First-principles data

Compound & Space group & Functional & Remark & Magnetic moment [μB per atom] \\
\hline
Ta$_{2}$CSeS & P321 & optB88-vdW & - & 0.00 \\
MoPt$_{2}$ & P2/m & DFT-r2SCAN & - & 0.00 \\
Ti2Sn2Nb2N3 & P-3m1 & DFT-r2SCAN & - & 0.00 \\
Zn19Hf20N40 & Cm & DFT-r2SCAN & - & 0.00 \\
Be4Se3S & P-43m & DFT-HSE06 & - & 0.00 \\
Nb$_{3}$B$_{4}$ & Immm & DFT-r2SCAN & - & 0.00 \\
TaIrB3 & Cmcm & DFT-r2SCAN & - & 0.00 \\
KTlGa$_{2}$S$_{4}$ & C2/c & DFT-r2SCAN & - & 0.00 \\
Co$_2$HoP$_2$ & I4/mmm & DFT-r2SCAN & 4f moments left out; the magnetic order is undecided & 0.00 \\
RbVO$_{3}$ & Pbcm & DFT-r2SCAN & - & 0.00 \\
MgZn$_{7}$O$_{8}$ & Cm & DFT-r2SCAN & - & 0.00 \\
ThMnCo$_{4}$ & F$\bar{4}$3m & DFT-r2SCAN & - & 1.54 \\
PbCd$_{7}$Cl$_{12}$F$_{6}$ & P312 & HSE06+D3 & - & 0.00 \\
Ba$_{2}$RuSn$_{3}$ & P$\bar{6}$2m & DFT-r2SCAN & - & 0.00 \\
Cu$_{14}$Ni$_{2}$Te$_{15}$ & Pm & DFT-PBEsol & - & 0.00 \\
NdYMg$_{6}$ & P$\bar{4}$3m & BEEF-vdW & 4f moments left out & 0.00 \\